DFT results

- CsLiMnTe2 (space group I-4m2), Cr substituting for Mn, 1 in 5: r2SCAN+rVV10 (remark: not the ground state) total spin moment per cell 24 Bohr magnetons, highest spin magnetic moment among all atomic sites 4.520 Bohr magnetons
- Cs2SiH6 (space group Fm-3m), gallium at the silicon position (GaSi), 1 in 8: LDA total spin moment per cell 1 Bohr magnetons, highest spin magnetic moment among all atomic sites 0.059 Bohr magnetons
- RbLiCl2 (space group Cmcm), neutral Rb vacancy, 48-atom cell: r2SCAN+D3(BJ) (remark: doubtful) total spin moment per cell 1 Bohr magnetons
- rhombohedral potassium niobium oxide (space group R3m), europium at the potassium position (EuK), 1 in 9: r²SCAN (remark: doubtful) total spin moment per cell 6.445 Bohr magnetons, highest spin magnetic moment among all atomic sites 6.356 Bohr magnetons
- alpha-vanadia (space group Pmmn), rhenium at the vanadium position (Re_{V}), 1 in 8: r2SCAN+D3(BJ) total spin moment per cell 2 Bohr magnetons, highest spin magnetic moment among all atomic sites 0.587 Bohr magnetons
- ordered W0.25Mo0.75Se1.5Te0.5 (space group Pmm2), antimony at the tellurium position (SbTe), 1 in 4: r2SCAN+rVV10 (remark: doubtful: the moment doesn't fit the electron count, so bands are partly filled on this k-mesh) total spin moment per cell 0.877 Bohr magnetons, highest spin magnetic moment among all atomic sites 0.175 Bohr magnetons
- H2Ti6O13 (space group C2/m), neutral titanium vacancy (VTi) (site 3 of 3), 42-atom cell: MS1 total spin moment per cell 2 Bohr magnetons, highest spin magnetic moment among all atomic sites 0.623 Bohr magnetons
- Ti4CrCN4 (space group R3m), hafnium at the titanium position (HfTi) (site 2 of 4), 1 in 16: HSE total spin moment per cell 10.94 Bohr magnetons, highest spin magnetic moment among all atomic sites 2.551 Bohr magnetons